Simulation summary

r2SCAN+rVV10 gives Tl11Sr12AuBr24Cl12 (space group Imm2) a ρ of 4.87 g/cm³ and an energy of cohesion of 3.65 eV per atom. r²SCAN gives hexagonal F8 K3 Ta1 (space group P6₃mc, #186) a ρ of 4.09 g/cm³, an energy relative to competing phases of -10 meV/atom and an energy of cohesion of 4.83 eV per atom.